Simulation summary

crystal  space group  experiment  method  isotropic Migdal–Eliashberg critical temperature [K]
Ac3PdPt2Sn3  P-62m  -  isotropic Eliashberg theory in PBEsol  0.0
BaMg2PdPt  I4mm  -  isotropic Eliashberg theory in PBEsol  0.0
Pt7Al  Fm-3m  -  isotropic Eliashberg theory in PBEsol  0.5
Ca4Al4Si4H3  P3m1  -  isotropic Eliashberg theory in PBEsol  0.7
Ba2ZnGeSi2  Imm2  -  isotropic Eliashberg theory in PBEsol  1.8
Ac2NiPd  Amm2  -  isotropic Eliashberg theory in PBEsol  0.2
LaIrAs  I4_1md  superconducting temperature 3.1 K  isotropic Eliashberg theory in PBEsol  4.5
Au2BeGaPb  P4/nmm  -  isotropic Eliashberg theory in PBEsol  4.6